Computed values

Q: What does r²SCAN give for the basal-plane full screw dislocation in InN (space group #186) (Burgers vector 1/3⟨11-20⟩, line along ⟨11-20⟩, core structure: glide set, reconstructed with a double period, dipole array with cores 17 Å apart) (remark: not checked against measurements)?
A: The shortest In–N bond in the dislocation core is 2.11 angstrom, the max. In-N bond length (dislocation core) is 2.41 angstrom, the d(N-N) at the dislocation core is 1.49 angstrom and the d(In-In) at the dislocation core is 2.99 angstrom.